First-principles data

Compound; Symmetry; Case; Theory; Remark; Result
MgSnO2I2; Pmm2; isolated sheet, 2-layer stack; PBE+D3; -; density of states within about 0.2 eV of the Fermi level 0.316 states/eV per atom
La3Sc; Imm2; (100) face, 5.4 Å thick layer; r2SCAN+D3(BJ)-ATM; -; density of states within about 0.2 eV of the Fermi level 1.594 states/eV per atom
TaSiC2; P3m1; (11-20) surface, 8.0 Å film; DFT (PBE); -; density of states within about 0.2 eV of the Fermi level 0.250 states/eV per atom
TiNbSi2; Immm; (100) face, 7.1 Å thick layer; PW91; -; density of states within about 0.2 eV of the Fermi level 0.660 states/eV per atom
In2AlP2Sb; I4mm; -; r2SCAN meta-GGA; -; density of states within about 0.2 eV of the Fermi level 0.332 states/eV per atom
silica (SiO2); -; slab model of the (100) surface, ca. 8 Å thick, outermost oxygen exchanged for selenium; r2SCAN meta-GGA; -; density of states within about 0.2 eV of the Fermi level 0.077 states/eV per atom
AuCoAs2; P-3m1; (10-10) face, 10.0 Å thick layer; DFT (PBE); -; density of states within about 0.2 eV of the Fermi level 0.654 states/eV per atom
MnCo; P-6m2; (11-20) surface, 7.3 Å film; DFT (PBE); doubtful; "density of states within about 0.2 eV of the Fermi level 1.297 states/eV per atom; spin polarisation near the Fermi level -10.72 %; largest spin moment on one atom 3.287 μB"